- amorphous SiOCN with 11% H (modelled as Si40O40N18C10H14), one HCl molecule, at one cell's bottleneck, in a ring of 8 Si, 1 C, 2 N and 5 O atoms, centred 2.19 Å from the nearest atom of the undisturbed glass, closest contact H to H 2.09 Å, at the transition state: r2SCAN+rVV10 (remark: the glass is a bond-switching model; for the intact gas, which may also react with the glass) harmonic wavenumber of the guest with the glass held still (highest mode) 2890 cm-1, harmonic wavenumber of the guest with the glass held still (2nd highest mode) 610 cm-1, harmonic wavenumber of the guest with the glass held still (3rd highest mode) 250 cm-1, harmonic wavenumber of the guest with the glass held still (4th highest mode) 200 cm-1, harmonic wavenumber of the guest with the glass held still (5th highest mode) 170 cm-1
- silicon (amorphous, hydrogenated, 10 at.% H, cell formula H₁₂Si₁₀₈), one NH3 molecule, at one cell's bottleneck, in a ring of 12 Si atoms, centred 2.25 Å from the nearest atom of the undisturbed glass, closest contact H to H 1.79 Å, at the transition state: r2SCAN+rVV10 (remark: a learned potential made the glass; bonds of the glass change; for the intact gas, which may also react with the glass; another electronic state may be lower; a lower path may be missing) harmonic wavenumber of the guest with the glass held still (7th highest mode) 590 cm-1, harmonic wavenumber of the guest with the glass held still (8th highest mode) 500 cm-1, harmonic wavenumber of the guest with the glass held still (9th highest mode) 370 cm-1, harmonic wavenumber of the guest with the glass held still (10th highest mode) 310 cm-1, harmonic wavenumber of the guest with the glass held still (11th highest mode) 250 cm-1
- organosilicate glass (SiCOH) with 25% of its bridges as Si-CH₂-Si (Si₃₂C₁₆O₄₈H₃₂ model), one Kr atom, most favorable site in one cell, center to nearest glass atom 2.76 Å before insertion, shortest contact after insertion 2.89 Å for Kr–H, no thermal motion: r2SCAN+rVV10 (remark: the glass is a bond-switching model) harmonic wavenumber of the guest with the glass held still (highest mode) 60 cm-1, harmonic wavenumber of the guest with the glass held still (2nd highest mode) 50 cm-1, harmonic wavenumber of the guest with the glass held still (3rd highest mode) 30 cm-1
- organosilicate glass (SiCOH) with one methyl group to three Si (modelled as Si30C10O55H30), one H2O molecule, at one cell's bottleneck, centred 1.86 Å from the nearest atom of the undisturbed glass, closest contact H to O 1.91 Å, at the transition state: r2SCAN+rVV10 (remark: the glass is a bond-switching model) harmonic wavenumber of the guest with the glass held still (highest mode) 3830 cm-1, harmonic wavenumber of the guest with the glass held still (2nd highest mode) 3730 cm-1, harmonic wavenumber of the guest with the glass held still (3rd highest mode) 1650 cm-1, harmonic wavenumber of the guest with the glass held still (4th highest mode) 470 cm-1, harmonic wavenumber of the guest with the glass held still (5th highest mode) 280 cm-1, harmonic wavenumber of the guest with the glass held still (6th highest mode) 230 cm-1
- a-SiO₂, one Cl2 molecule, most favorable site in one cell, center to nearest glass atom 3.34 Å before insertion, shortest contact after insertion 2.79 Å for Cl–O, no thermal motion: r2SCAN+rVV10 (remark: a learned potential made the glass) harmonic wavenumber of the guest with the glass held still (highest mode) 540 cm-1, harmonic wavenumber of the guest with the glass held still (2nd highest mode) 90 cm-1, harmonic wavenumber of the guest with the glass held still (3rd highest mode) 80 cm-1, harmonic wavenumber of the guest with the glass held still (4th highest mode) 60 cm-1, harmonic wavenumber of the guest with the glass held still (5th highest mode) 40 cm-1
- a-SiC:H with 42 at.% H (modeled as Si₄₀C₄₄H₆₀), one NO molecule, most favorable site in one cell, center to nearest glass atom 2.46 Å before insertion, shortest contact after insertion 2.46 Å for O–H, no thermal motion: r2SCAN+rVV10 (remark: the glass is a bond-switching model; the search can miss sites where the gas takes an electron or reacts) harmonic wavenumber of the guest with the glass held still (highest mode) 1940 cm-1, harmonic wavenumber of the guest with the glass held still (2nd highest mode) 160 cm-1, harmonic wavenumber of the guest with the glass held still (3rd highest mode) 130 cm-1, harmonic wavenumber of the guest with the glass held still (4th highest mode) 120 cm-1, harmonic wavenumber of the guest with the glass held still (5th highest mode) 60 cm-1, harmonic wavenumber of the guest with the glass held still (6th highest mode) 40 cm-1
- a-Al₂SiO₅, one H2 molecule, most favorable site in one cell, center to nearest glass atom 2.56 Å before insertion, shortest contact after insertion 2.24 Å for H–O, no thermal motion: r2SCAN+rVV10 (remark: a learned potential made the glass) harmonic wavenumber of the guest with the glass held still (highest mode) 4320 cm-1, harmonic wavenumber of the guest with the glass held still (2nd highest mode) 530 cm-1, harmonic wavenumber of the guest with the glass held still (3rd highest mode) 440 cm-1, harmonic wavenumber of the guest with the glass held still (4th highest mode) 300 cm-1, harmonic wavenumber of the guest with the glass held still (5th highest mode) 260 cm-1
- amorphous fluorinated silicon oxide (SiOF) with 7 at.% fluorine (simulation cell Si₃₆F₈O₆₈), one triplet O2 molecule, most favorable site in one cell, center to nearest glass atom 3.02 Å before insertion, shortest contact after insertion 3.02 Å for O–F, no thermal motion: r2SCAN+rVV10 (remark: the glass is a bond-switching model; the search can miss sites where the gas takes an electron or reacts) harmonic wavenumber of the guest with the glass held still (highest mode) 1630 cm-1, harmonic wavenumber of the guest with the glass held still (2nd highest mode) 90 cm-1, harmonic wavenumber of the guest with the glass held still (3rd highest mode) 80 cm-1, harmonic wavenumber of the guest with the glass held still (4th highest mode) 60 cm-1, harmonic wavenumber of the guest with the glass held still (5th highest mode) 50 cm-1, harmonic wavenumber of the guest with the glass held still (6th highest mode) 40 cm-1
- a-Si₃N₄, one N2 molecule, at rest in the lowest-energy site of one cell, centered 2.16 Å from the nearest atom of the pristine glass, shortest N–N contact 2.33 Å: r2SCAN+rVV10 (remark: a learned potential made the glass; for the intact gas, which may also react with the glass) harmonic wavenumber of the guest with the glass held still (highest mode) 2390 cm-1, harmonic wavenumber of the guest with the glass held still (2nd highest mode) 410 cm-1, harmonic wavenumber of the guest with the glass held still (3rd highest mode) 360 cm-1, harmonic wavenumber of the guest with the glass held still (4th highest mode) 280 cm-1, harmonic wavenumber of the guest with the glass held still (5th highest mode) 250 cm-1, harmonic wavenumber of the guest with the glass held still (6th highest mode) 160 cm-1
- hydrogenated amorphous silicon nitride (a-SiN:H, 20 at.% H, Si₄₄N₆₂H₂₆ supercell), one HF molecule, most favorable site in one cell, center to nearest glass atom 2.12 Å before insertion, shortest contact after insertion 1.61 Å for H–N, no thermal motion: r2SCAN+rVV10 (remark: the glass is a bond-switching model; for the intact gas, which may also react with the glass) harmonic wavenumber of the guest with the glass held still (highest mode) 2720 cm-1, harmonic wavenumber of the guest with the glass held still (2nd highest mode) 980 cm-1, harmonic wavenumber of the guest with the glass held still (3rd highest mode) 950 cm-1, harmonic wavenumber of the guest with the glass held still (4th highest mode) 240 cm-1, harmonic wavenumber of the guest with the glass held still (5th highest mode) 140 cm-1, harmonic wavenumber of the guest with the glass held still (6th highest mode) 100 cm-1
- amorphous SiO₂ network averaging 1/6 OH group per Si atom (model stoichiometry Si₃₆O₇₅H₆), one CH4 molecule, guest at the saddle point, in the migration bottleneck of one glass model, centred 0.54 Å from the nearest atom before gas insertion, tightest contact H to O 2.27 Å: r2SCAN+rVV10 (remark: the glass is a bond-switching model) harmonic wavenumber of the guest with the glass held still (highest mode) 3210 cm-1, harmonic wavenumber of the guest with the glass held still (2nd highest mode) 3160 cm-1, harmonic wavenumber of the guest with the glass held still (3rd highest mode) 3140 cm-1, harmonic wavenumber of the guest with the glass held still (4th highest mode) 3040 cm-1, harmonic wavenumber of the guest with the glass held still (5th highest mode) 1550 cm-1, harmonic wavenumber of the guest with the glass held still (6th highest mode) 1550 cm-1
- B/P co-doped amorphous silica (3 B and 2 P per 14 Si, Si₂₈B₆P₄O₇₅ supercell), one CO2 molecule, most favorable site in one cell, center to nearest glass atom 2.88 Å before insertion, shortest contact after insertion 2.71 Å for O–B, no thermal motion: r2SCAN+rVV10 (remark: the glass is a bond-switching model) harmonic wavenumber of the guest with the glass held still (7th highest mode) 100 cm-1, harmonic wavenumber of the guest with the glass held still (8th highest mode) 70 cm-1, harmonic wavenumber of the guest with the glass held still (9th highest mode) 60 cm-1
- a-AlN, one Ar atom, at the barrier top in a single cell's bottleneck, within a ring of 5 Al and 5 N, centred 1.34 Å from the nearest atom of the undeformed glass, tightest contact 2.21 Å between Ar and Al: r2SCAN+rVV10 (remark: a learned potential made the glass; bonds of the glass change; a lower path may be missing) harmonic wavenumber of the guest with the glass held still (highest mode) 400 cm-1, harmonic wavenumber of the guest with the glass held still (2nd highest mode) 220 cm-1
- hydrogenated amorphous carbon (a-C:H) with 36% H (modelled as C96H54), one Xe atom, at one cell's lowest site, centred 2.94 Å from the nearest atom of the undisturbed glass, closest contact Xe to H 2.96 Å, at rest: r2SCAN+rVV10 (remark: the glass is a bond-switching model) harmonic wavenumber of the guest with the glass held still (highest mode) 60 cm-1, harmonic wavenumber of the guest with the glass held still (2nd highest mode) 40 cm-1, harmonic wavenumber of the guest with the glass held still (3rd highest mode) 30 cm-1
- non-crystalline SiBCN with 8 atom % H (represented by Si₂₈B₂₄N₅₄C₈H₁₀), one Kr atom, most favorable site in one cell, center to nearest glass atom 2.99 Å before insertion, shortest contact after insertion 2.99 Å for Kr–H, no thermal motion: r2SCAN+rVV10 (remark: the glass is a bond-switching model) harmonic wavenumber of the guest with the glass held still (highest mode) 90 cm-1, harmonic wavenumber of the guest with the glass held still (2nd highest mode) 50 cm-1, harmonic wavenumber of the guest with the glass held still (3rd highest mode) 40 cm-1
- a-SiCN:H with 21 at.% H (modeled as Si₄₆N₃₂C₂₆H₂₈), one H2O molecule, transition state, bottleneck of one cell, ring atoms: 9 Si, 4 C and 5 N, center to nearest atom of unperturbed glass: 1.68 Å, shortest contact: 1.52 Å for H–N: r2SCAN+rVV10 (remark: the glass is a bond-switching model; for the intact gas, which may also react with the glass) harmonic wavenumber of the guest with the glass held still (highest mode) 3770 cm-1, harmonic wavenumber of the guest with the glass held still (2nd highest mode) 2880 cm-1, harmonic wavenumber of the guest with the glass held still (3rd highest mode) 1540 cm-1, harmonic wavenumber of the guest with the glass held still (4th highest mode) 990 cm-1, harmonic wavenumber of the guest with the glass held still (5th highest mode) 710 cm-1, harmonic wavenumber of the guest with the glass held still (6th highest mode) 410 cm-1
- non-crystalline silicon oxycarbide containing 9 atom % C but no H (simulation cell Si₄₂C₁₀O₆₄), one CO molecule, at the saddle point of the hop through one cell's limiting aperture, a ring window of 7 Si and 7 O atoms, centered 2.31 Å from the closest atom of the undeformed glass, nearest contact C–O 2.52 Å: r2SCAN+rVV10 (remark: the glass is a bond-switching model; for the intact gas, which may also react with the glass) harmonic wavenumber of the guest with the glass held still (highest mode) 2160 cm-1, harmonic wavenumber of the guest with the glass held still (2nd highest mode) 280 cm-1, harmonic wavenumber of the guest with the glass held still (3rd highest mode) 270 cm-1, harmonic wavenumber of the guest with the glass held still (4th highest mode) 230 cm-1, harmonic wavenumber of the guest with the glass held still (5th highest mode) 180 cm-1
- a-InGaZnO₄, one H2O molecule, guest at the saddle point, in the migration bottleneck of one glass model, centred 1.65 Å from the nearest atom before gas insertion, tightest contact H to O 1.35 Å: r2SCAN+rVV10 (remark: a learned potential made the glass; bonds of the glass change; for the intact gas, which may also react with the glass; the gas reacts beyond the saddle) harmonic wavenumber of the guest with the glass held still (highest mode) 3480 cm-1, harmonic wavenumber of the guest with the glass held still (2nd highest mode) 1940 cm-1, harmonic wavenumber of the guest with the glass held still (3rd highest mode) 1480 cm-1, harmonic wavenumber of the guest with the glass held still (4th highest mode) 1320 cm-1, harmonic wavenumber of the guest with the glass held still (5th highest mode) 890 cm-1, harmonic wavenumber of the guest with the glass held still (6th highest mode) 670 cm-1
- a-SiCN:H with 39 at.% H (modeled as Si₃₆N₂₂C₂₈H₅₄), one CH4 molecule, at the saddle point, passing through a ring of 13 Si, 10 C and 3 N at one cell's bottleneck, centered 1.67 Å from the nearest atom of the glass before gas insertion, closest approach H to H 1.75 Å: r2SCAN+rVV10 (remark: the glass is a bond-switching model) harmonic wavenumber of the guest with the glass held still (7th highest mode) 1350 cm-1, harmonic wavenumber of the guest with the glass held still (8th highest mode) 1340 cm-1, harmonic wavenumber of the guest with the glass held still (9th highest mode) 1310 cm-1, harmonic wavenumber of the guest with the glass held still (10th highest mode) 420 cm-1, harmonic wavenumber of the guest with the glass held still (11th highest mode) 360 cm-1, harmonic wavenumber of the guest with the glass held still (12th highest mode) 280 cm-1
- PSG with a cation fraction P/(P + Si) of 1/9 (model Si₃₂P₄O₇₄), one H2O molecule, at the saddle point of the hop through one cell's limiting aperture, a ring window of 8 Si and 8 O atoms, centered 1.46 Å from the closest atom of the undeformed glass, nearest contact H–O 1.56 Å: r2SCAN+rVV10 (remark: the glass is a bond-switching model; a lower path may be missing) harmonic wavenumber of the guest with the glass held still (highest mode) 3700 cm-1, harmonic wavenumber of the guest with the glass held still (2nd highest mode) 3110 cm-1, harmonic wavenumber of the guest with the glass held still (3rd highest mode) 1610 cm-1, harmonic wavenumber of the guest with the glass held still (4th highest mode) 1030 cm-1, harmonic wavenumber of the guest with the glass held still (5th highest mode) 740 cm-1, harmonic wavenumber of the guest with the glass held still (6th highest mode) 540 cm-1
- a-TiO₂, one He atom, at the saddle point of the hop through one cell's limiting aperture, a ring window of 5 Ti and 5 O atoms, centered 1.63 Å from the closest atom of the undeformed glass, nearest contact He–O 2.17 Å: r2SCAN+rVV10 (remark: a learned potential made the glass; bonds of the glass change) harmonic wavenumber of the guest with the glass held still (highest mode) 610 cm-1, harmonic wavenumber of the guest with the glass held still (2nd highest mode) 360 cm-1
- Si₄₀O₇₀ model of amorphous SiOₓ with x = 1.75, one H2 molecule, most favorable site in one cell, center to nearest glass atom 3.08 Å before insertion, shortest contact after insertion 2.73 Å for H–O, no thermal motion: r2SCAN+rVV10 (remark: the glass is a bond-switching model) harmonic wavenumber of the guest with the glass held still (highest mode) 4360 cm-1, harmonic wavenumber of the guest with the glass held still (2nd highest mode) 210 cm-1, harmonic wavenumber of the guest with the glass held still (3rd highest mode) 200 cm-1, harmonic wavenumber of the guest with the glass held still (4th highest mode) 150 cm-1
- porous methylated silica glass (SiCOH) containing two CH3 groups per three Si (modeled by Si₂₇C₁₈O₄₅H₅₄), one N2 molecule, most favorable site in one cell, center to nearest glass atom 2.96 Å before insertion, shortest contact after insertion 2.82 Å for N–H, no thermal motion: r2SCAN+rVV10 (remark: the glass is a bond-switching model) harmonic wavenumber of the guest with the glass held still (highest mode) 2500 cm-1, harmonic wavenumber of the guest with the glass held still (2nd highest mode) 80 cm-1, harmonic wavenumber of the guest with the glass held still (3rd highest mode) 70 cm-1, harmonic wavenumber of the guest with the glass held still (4th highest mode) 60 cm-1, harmonic wavenumber of the guest with the glass held still (5th highest mode) 40 cm-1
- Si₂₂C₂₂O₃₃H₆₆ supercell representing low-k OSG (SiCOH) with one terminal methyl per Si, one H2 molecule, in one cell's bottleneck (nearest atom of the empty glass 2.02 Å from its center), at the TS, where the tightest contact is H···H at 2.34 Å: r2SCAN+rVV10 (remark: the glass is a bond-switching model) harmonic wavenumber of the guest with the glass held still (highest mode) 4400 cm-1, harmonic wavenumber of the guest with the glass held still (2nd highest mode) 440 cm-1, harmonic wavenumber of the guest with the glass held still (3rd highest mode) 330 cm-1, harmonic wavenumber of the guest with the glass held still (4th highest mode) 270 cm-1, harmonic wavenumber of the guest with the glass held still (5th highest mode) 220 cm-1